Calculated properties

* YCaO2Cl in C2/m, No. 12: r²SCAN nearest neighbours (Y–O) 2.21 Å, nearest neighbours (Ca–O) 2.22 Å, nearest neighbours (Ca–Cl) 2.78 Å
* ZnYKSe3 in Cmcm, No. 63: r2SCAN+rVV10 nearest neighbours (Zn–Se) 2.42 Å, nearest neighbours (Y–Se) 2.86 Å, nearest neighbours (K–Se) 3.31 Å
* GaRh2La2 in C2/c, No. 15: r²SCAN nearest neighbours (Rh–Ga) 2.59 Å, nearest neighbours (La–Rh) 2.92 Å
* WPaLi2O6 in P-1, No. 2: r²SCAN nearest neighbours (W–O) 1.91 Å, nearest neighbours (Li–O) 1.96 Å, nearest neighbours (Pa–O) 2.16 Å
* Cs2La2PaSe6 in C2/m: r2SCAN+rVV10 nearest neighbours (Pa–Se) 2.87 Å, nearest neighbours (La–Se) 3.01 Å, nearest neighbours (Cs–Se) 3.62 Å
* Sn3InIr4Ca2 in P-4m2, No. 115: r²SCAN nearest neighbours (Ir–Sn) 2.59 Å, nearest neighbours (Ir–In) 2.68 Å, nearest neighbours (Ca–Sn) 3.34 Å
* Nd(HSeO3)(SeO3)·2H2O in P212121, No. 19: r2SCAN+rVV10 nearest neighbours (H–O) 0.97 Å, nearest neighbours (Se–O) 1.68 Å, nearest neighbours (Nd–O) 2.38 Å
* ErLiP4O12 in C2/c, No. 15: r²SCAN nearest neighbours (P–O) 1.49 Å, nearest neighbours (Li–O) 1.97 Å, nearest neighbours (Er–O) 2.25 Å
* AlAgCu in I4mm, No. 107: r²SCAN nearest neighbours (Cu–Al) 2.54 Å, nearest neighbours (Cu–Ag) 2.71 Å
* C24H32CoN10O10 in P-1, No. 2: r2SCAN+rVV10 nearest neighbours (Co–N) 2.10 Å
* ZnN2O6 in R3, No. 146: r2SCAN+rVV10 nearest neighbours (N–O) 1.25 Å, nearest neighbours (Zn–O) 2.11 Å
* MnTeSe in P3m1, No. 156: r2SCAN+rVV10 nearest neighbours (Mn–Se) 2.51 Å, nearest neighbours (Mn–Te) 2.70 Å